Computed values

Q: What does HSE06+D3 give for KZnSb (space group Pnma)?
A: The formation energy per atom is -0.5 eV atom⁻¹.

Q: What does r2SCAN meta-GGA give for CaNi2Zn2 (space group I4/mmm)?
A: The formation energy per atom is -0.2 eV atom⁻¹.

Q: What does r2SCAN+rVV10 give for HfOBr (space group P4/nmm) (no spin)?
A: The formation energy per atom is -2.2 eV atom⁻¹.

Task: estimate the r2SCAN meta-GGA result for TaNiSi (space group Pnma).
Answer: formation energy per atom -0.7 eV atom⁻¹

Task: estimate the r2SCAN+rVV10 result for RbH2I2Br (space group Imm2).
Answer: formation energy per atom -0.6 eV atom⁻¹

Task: estimate the r2SCAN meta-GGA result for BaCd2 (space group Imma).
Answer: formation energy per atom -0.4 eV atom⁻¹

Task: estimate the r2SCAN+rVV10 result for Ca3In4N2 (space group I4/mmm).
Answer: formation energy per atom -0.6 eV atom⁻¹

Q: What does HSE06 hybrid DFT give for SnSiO4 (space group Cmmm)?
A: The formation energy per atom is -2.1 eV atom⁻¹.

Task: estimate the r2SCAN meta-GGA result for EuPt4B (space group P6/mmm).
Answer: formation energy per atom -0.8 eV atom⁻¹

Task: estimate the r2SCAN+rVV10 result for In3Te4 (space group R-3m).
Answer: formation energy per atom -0.4 eV atom⁻¹

Q: What does DFT-LDA give for lithium orthoniobate (space group Pmmn)?
A: The formation energy per atom is -2.7 eV atom⁻¹.

Task: estimate the r2SCAN+rVV10 result for InSiHS (space group P21/m).
Answer: formation energy per atom -0.3 eV atom⁻¹